According to DFT-PBEsol, CsLaSn2O6 (P4/mmm) (under uniaxial strain of -1.5% in the [001] direction) has an energy difference ΔE with respect to the unstrained lattice of 2.738 meV/atom and an applied uniaxial stress (σ > 0 for tension) of -4.076 GPa. According to DFT (r2SCAN), Bi2TeO6 (Cmce) ((100) biaxial strain, ε = -2%) (remark: doubtful) has an energy difference ΔE with respect to the unstrained lattice of 8.869 meV/atom. According to DFT (r2SCAN), brownmillerite Sr2In2O5 (Ima2) (uniaxial strain ∥ [010]: -1.5%, transverse dimensions constant) has an energy difference ΔE with respect to the unstrained lattice of 2.317 meV/atom and an applied uniaxial stress (σ > 0 for tension) of -2.841 GPa. According to PET-OMat-S (machine-learned potential), Pd3Au2Al (Cmmm) ((001) in-plane biaxial strain of -3%, no out-of-plane cell relaxation) has an energy difference ΔE with respect to the unstrained lattice of 29.15 meV/atom and a mean in-plane normal stress in the tension-positive convention of -10.65 GPa. According to r2SCAN+D3(BJ), W2SnS6 (P3m1) ((0001) biaxial strain, ε = -2%) has an energy difference ΔE with respect to the unstrained lattice of 14.30 meV/atom and a mean in-plane normal stress in the tension-positive convention of -6.025 GPa. At the MACE-MPA-0 (machine-learned potential) level, V5Ga4 (I4/mmm) (+2.25% biaxial strain in the (001) plane, other dimensions held) shows an energy difference ΔE with respect to the unstrained lattice of 11.54 meV/atom and a mean in-plane normal stress in the tension-positive convention of 5.463 GPa. At the DFT-PBEsol level, SnPtO4 (Cmmm) ((100) biaxial strain, ε = +1.5%) shows an energy difference ΔE with respect to the unstrained lattice of 8.498 meV/atom and a mean in-plane normal stress in the tension-positive convention of 7.651 GPa. According to DFT (r2SCAN), Co5Ga4Al (P4/mmm) (uniaxial strain ∥ [110]: +1.5%, transverse dimensions constant) has an energy difference ΔE with respect to the unstrained lattice of 2.842 meV/atom and an applied uniaxial stress (σ > 0 for tension) of 5.086 GPa.